{"formula": "substitutional S on the C sublattice with added H, close to the interface of SiO₂ on 4H-SiC(11-20)", "case": "2.2 Å into the 4H-SiC from interface 1", "xc": "HSE", "remark": "one site in one model; includes a wider rearrangement of the stack; not checked against measurements", "energy gained by moving H from an interstitial site 6.8 Å into 4H-SiC to the bound site, EF at the valence-band edge of 4H-SiC [eV]": 1.26}
{"formula": "gas-phase dissociative electron attachment e⁻ + Se(NHMe)(NEtMe) → Se(NHMe) + NEtMe⁻", "xc": "CCSD(T)//ωB97X-D3(BJ)", "remark": "not checked against measurements", "0 K thermochemical threshold energy [eV]": 1.32}
{"formula": "diamond (Fd-3m) with As on 3.12% of the C sites (5.5×10²¹ cm⁻³)", "case": "periodic array of neutral dopants, at the undoped r2SCAN lattice, no spin-orbit coupling", "xc": "r²SCAN", "remark": "the same calculation in HSE06 missed its lab check", "computed Eg(doped) − Eg(undoped), taken between host-like band edges [eV]": -0.353}
{"formula": "(V_O + F) complex near the interface of an amorphous Al₂O₃ layer on SnO(001)", "case": "2.7 Å from interface 1 on the SnO side", "xc": "HSE06+D3(BJ)", "remark": "one site in one model", "spin-only total magnetic moment of the supercell, charge state +1 [μ_B]": 0.00, "shortest bond distance from the F atom, to a neighbouring Sn, charge state +1 [Å]": 2.280, "IAO charge of the F atom, charge state +1 [e]": -0.54}
{"formula": "amorphous gallium zinc oxide with an atomic Ga:Zn ratio of 1:1", "case": "Ga atom (bonded to 4 O; 3.05 Å from the defect) at an O vacancy holding two H (charge +2; as one H on metal and a hydroxyl; the missing O was bonded to 1 Ga and 2 Zn; nearest metals Ga at 1.7 Å, Zn at 2.1 Å, Zn at 2.1 Å, Zn at 2.9 Å and Zn at 3.8 Å)", "xc": "LAK on r²SCAN geometries", "remark": "such values missed their lab check; a learned potential made the glass", "nuclear quadrupole coupling constant C_Q of ⁷¹Ga [MHz]": 11.3}
{"formula": "amorphous indium zinc oxide with an atomic In:Zn ratio of 1:5", "case": "O atom (neighbours Zn at 1.96 Å (which has 5 O), Zn at 2.00 Å (4 O), In at 2.10 Å (5 O), In at 2.35 Å (6 O)), undefected host, quenched structure no. 6, broadening width 1 eV, energies corrected to reproduce the experimental peak in ZnO", "xc": "LAK with a full core hole on r²SCAN geometries", "remark": "such values missed their lab check; a learned potential made the glass", "leading-edge position of the O K-edge XAS at σ_abs = 0.25 Mb [eV]": 531.31, "centroid energy of the O K-edge absorption spectrum between 528 and 548 eV [eV]": 538.81, "O K-edge NEXAFS peak position (1st of 3) [eV]": 533.0, "O K-edge absorption peak energy (2nd of 3 peaks) [eV]": 539.3, "photon energy at the 3rd of 3 O K-edge absorption maxima [eV]": 543.5}
{"formula": "wurtzite GaN", "sg": "P63mc", "case": "Li on Ga's site next to P on N's site, charge -2, atom: Li with 3 N at 2.00 Å and 1 P at 2.23 Å, part of the defect", "xc": "r²SCAN ΔSCF", "remark": "such values missed their lab check, which had only other elements", "Li 1s XPS chemical shift vs. Li on the Ga site (q = -2) [eV]": 0.00, "Li 1s initial-state CLS vs. Li_Ga (q = -2) [eV]": 0.27, "final-state relaxation contribution to the Li 1s BE shift (reference: Li on the Ga sublattice at charge -2) [eV]": -0.27}
{"formula": "HfO₂ with the monoclinic P21/c structure and dual cation substitution by Sc (6.25%) and P (6.25%)", "case": "stress-free, Hf₂₈Sc₂P₂O₆₄ SQS supercell, one configuration", "xc": "r²SCAN", "remark": "not checked against measurements", "shortest axis of the pseudocubic unit cell [Å]": 5.142, "middle pseudocubic lattice parameter [Å]": 5.151, "length of the longest pseudocubic cell edge [Å]": 5.348}